First-principles data

compound; symmetry; case; functional; surface energy per unit area [J/m^2]
MoNiB2; P2_1/m, #11; (010) facet, film thickness 9.1 Å; PBEsol; 3.45